Ir monomer at a close-packed step on Cu(100) | PBEsol (remark: the adatom is metastable, as it's lower once it enters or rearranges the surface) | energy at the step's foot relative to the terrace -0.665 eV
single Ir adatom at an A step (with a square microfacet) of Rh(111) | r²SCAN+rVV10 (remark: the adatom is metastable, as it's lower once it enters or rearranges the surface; the slab's magnetism may be an artefact) | energy at the step's foot relative to the terrace -1.425 eV
a single Ir adatom at an A step (with a square microfacet) of Ru(0001) | RPBE | energy at the step's foot relative to the terrace -1.076 eV